Calculated properties

| Crystal | Space group | System | Theory | Remark | Result |
|---|---|---|---|---|---|
| cubic InPt2Ti | Fm-3m | fixed TiNi2In cell | DFT-r2SCAN | - | mean nearest-neighbor separation 2.629 Å; Pt-site bond length averaged over the 8 nearest neighbours 2.629 Å |
| cubic Sn6SiS4O4 | F-43m | - | r2SCAN+rVV10 | - | computed electronic band gap 0.27 eV |
| rhombohedral NbLiSO6 | R3 | - | DFT-r2SCAN | doubtful: two programs disagree under PBEsol | enthalpy of formation -1.83 eV/atom |
| V4IrAu | P4/mmm | - | PET-OMat-S (machine-learned potential) | - | bulk modulus B 188 GPa |